Simulation summary

optB88-vdW predicts that W substituting for Mo in TaMoS4 (P-6m2) (1 in 4) (remark: doubtful: it includes the strain energy of another functional's geometry) has a substitution energy of 0.20 eV.
PBE gives the (110) surface of PtNiCuZn (Pmm2) (4.3 Å film) a work function of 5.01 eV.